Simulation summary

hexagonal B3Ir (space group P-6m2), (11-20) surface, 7.3 Å thick by r2SCAN -> work function 5.51 eV
tetragonal FeO6Sb2 (space group P42/mnm), (100) surface, 4.7 Å thick by N12 -> work function 6.04 eV
cubic AuY2Zn (space group Fm-3m), (110) surface, 10.0 Å thick by PBEsol -> work function 3.48 eV
monoclinic BBa2Ge2Ir2 (space group C2/m), (010) surface, 6.4 Å thick by r²SCAN+SOC -> work function 3.07 eV
trigonal Al2C2TaTi3 (space group P3m1), (11-20) surface, 6.1 Å thick by r2SCAN -> work function 3.34 eV
rhombohedral CCr2 (space group R-3m), (11-20) surface, 4.1 Å thick by PBEsol -> work function 4.18 eV
B11 AuTi (space group P4/nmm), (100) surface, 8.3 Å thick by PBEsol -> work function 3.83 eV
Cu2Sn3 (space group P63/mmc), (0001) surface, 18.8 Å film by r2SCAN -> work function 4.39 eV
tetragonal MnNb8 (space group I4/mmm), (100) surface, 14.5 Å thick by optPBE-vdW -> work function 3.96 eV
Hf2NiP (space group P21/m), (010) surface, 3.6 Å film by r2SCAN -> work function 3.68 eV
monoclinic Se8SnTaZr2 (space group Pm), 2D form, 1 layer thick by HSE06+D3(BJ) -> work function 5.44 eV
Pd2Ni (space group C2/m), (100) surface, 9.8 Å film by TASK -> work function 4.23 eV
orthorhombic La3Sb2Sn (space group Immm), (010) surface, 9.7 Å thick by AM05 -> work function 3.67 eV
NbRh, (101)-oriented slab, about 11 Å thick, with vanadium in place of the outermost niobium by PBEsol (remark: doubtful: the cells may differ in a second way, such as a distortion that only some of them made, so their differences needn't come from the stated change) -> work function 4.54 eV
SiTaZr, (001)-oriented slab, thickness ≈ 7 Å, indices referred to the ordered cell, Ti substituted for the outermost Zr by LDA -> work function 4.19 eV
tetragonal Ru2Y3Zn (space group P4/mmm), (110) surface, 9.6 Å thick by HISS -> work function 3.58 eV
orthorhombic Ag3Au8In2 (space group Cmmm), (110) surface, 7.0 Å thick by PBEsol -> work function 4.50 eV
monoclinic Cu2In2Sn (space group C2/c), (001) surface, 8.6 Å thick by PBEsol -> work function 4.12 eV
tetragonal Au4SnY (space group P4/mmm), (110) surface, 10.3 Å thick by HSE06 -> work function 4.06 eV
BaPtPdAl2 (space group Cmme), (110) surface, 6.7 Å film by r²SCAN+SOC -> work function 3.34 eV
Cr2ZrS4 (space group C2/m), (001) surface, 10.8 Å film by HSE06 -> work function 4.63 eV
rhombohedral Al2BaPt (space group R3m), (11-20) surface, 6.5 Å thick by rMS-RPBEl -> work function 2.81 eV
LaIr2B2C (space group I4/mmm), (100) surface, 5.8 Å film by PBEsol -> work function 4.31 eV
rhombohedral Rh2Ta3V3 (space group R32), (10-10) surface, 10.0 Å thick by rMS-RPBEl -> work function 3.92 eV
orthorhombic Ag5Cu (space group Amm2), (010) surface, 8.4 Å thick by HSE06 -> work function 4.07 eV
hexagonal Au3Mn (space group P63/mmc), (0001) surface, 4.7 Å thick by optPBE-vdW (remark: not the ground state) -> work function 5.03 eV
Au2CoZn5, (100)-oriented slab, thickness ≈ 8 Å, indices referred to the ordered cell, Ag substituted for the outermost Au by SOGGA -> work function 4.44 eV
hexagonal AsCa (space group P-62m), (10-10) surface, 11.3 Å thick by PBEsol -> work function 3.17 eV
monoclinic CaSe3Sn2 (space group C2/m), (010) surface, 6.3 Å thick by HISS (remark: doubtful) -> work function 4.84 eV
monoclinic Mo8NbTa2 (space group C2/m), (001) surface, 13.7 Å thick by r²SCAN+SOC -> work function 3.72 eV
tetragonal CuInNi2 (space group I-4m2), (100) surface, 5.6 Å thick by HSE06 -> work function 4.50 eV
cubic CrMo (space group Pm-3m), (110) surface, 6.3 Å thick by r2SCAN -> work function 4.75 eV